Compound & Space group & Method & Calculated electronic band gap [eV] & measured \\
\hline
hexagonal K$_4$Po$_3$ & P6$_3$mc & hybrid DFT (HSE06) & 1.1 & - \\
rhombohedral KCu$_4$As$_2$ & R$\bar{3}$m & DFT-PBEsol & 0.0 & - \\
tetragonal CsLiBr$_2$ & I$\bar{4}$2d & hybrid DFT (HSE06) & 5.3 & - \\
monoclinic OsSi$_2$ & C2/m & hybrid DFT (HSE06) & 0.2 & OsSi2 (Cmce): band gap 1.4 eV (approximate, from intrinsic conduction, high-temperature resistivity) \\
orthorhombic Au$_2$SnBr$_6$ & Fddd & hybrid DFT (HSE06) & 1.6 & - \\
tetragonal YOI & P4/nmm & vdW-DF3-opt2 & 3.3 & - \\
SrGaAsO & P63mc & hybrid DFT (HSE06) & 2.1 & - \\
tetragonal CuMgAsSe$_4$ & I$\bar{4}$ & hybrid DFT (HSE06) & 1.4 & - \\